Simulation summary

monoclinic B3FeNi3 in #9
functional: SevenNet-l3i5 (machine-learned potential)
bulk modulus K: 220 GPa

cubic MgO6SrTi2 in #225
functional: DFT (PBEsol)
bulk modulus K: 190 GPa

cubic AsLi2Na in #225
functional: DFT (PBEsol)
bulk modulus K: 38 GPa

rhombohedral N8Si3Zr3 in #166
functional: PET-OMat-S (machine-learned potential)
bulk modulus K: 220 GPa